When the reaction O-W(NtBu)2(NMe2)* + N2H4 → O-W(NtBu)2(NHNH2)* + HNMe2 (co-reactant's ligand exchange; following O-H* + W(NtBu)2(NMe2)2 → O-W(NtBu)2(NMe2)* + HNMe2; the grafted W is bonded to one O of the surface) on OH-terminated α-cristobalite SiO2(101) with 4.9 OH nm⁻² as single silanols (1.63 nm² supercell) is calculated with r2SCAN+rVV10 (remark: not checked against measurements), the binding energy of the reactant to the surface (negative if bound) is -0.84 eV, the reaction energy from separated reactants to separated products is 0.12 eV, the energy of the separated products relative to the separated reactants for the best site identified is -0.13 eV, the energy of reaction with all products still adsorbed, relative to the isolated reactants is -0.62 eV and the energy cost of releasing the product molecule from the surface into the gas phase is 0.74 eV.
We ran RPBE//r2SCAN+rVV10 on the etch step SF6(g) → 2 F (each on 1 Si) + SF4 (near the surface, with no covalent bond to it), with the surface's Si-Si parted (SF6 breaking its S-F bond) on bare Si(111), with adatoms and rest atoms (2×2) (1.54 nm² cell) (remark: not checked against measurements) and found that its adsorption energy E_ads prior to reaction, with negative values for exothermic adsorption is 0.13 eV and its energy of reaction, separated reactants to product is -4.10 eV.